| Formula | Case | Functional | Remark | log10 rate constant (cm3 molecule-1 s-1, 100 °C, high-P limit) | log10 rate constant (cm3 molecule-1 s-1, 200 °C, high-P limit) | log10 rate constant (cm3 molecule-1 s-1, 300 °C, high-P limit) | log10 rate constant (cm3 molecule-1 s-1, 400 °C, high-P limit) |
|---|---|---|---|---|---|---|---|
| gas-phase reaction Mo(CO)5 + Si(OH)(OSiH3)3 → MoH(OSi(OSiH3)3)(CO)5 | second reactant: a molecular model of a lone silanol; surface modeled: silica | transition-state theory with Eckart tunneling on PW6B95-D3(BJ)//ωB97X-D3(BJ) | not checked against measurements | -26.0 | -24.1 | -22.8 | -21.8 |